Hf5TiC4N2 (space group C2/m)
functional: r2SCAN
formation energy: -1.48 eV per atom

Hf4Si2CN (space group P-3m1)
functional: PBEsol
formation energy: -1.05 eV per atom

Sc6C2N (space group C2/m)
functional: PBEsol
formation energy: -0.81 eV per atom

Pt-In compound PtIn4 (space group Im-3m)
functional: r2SCAN
formation energy: -0.18 eV per atom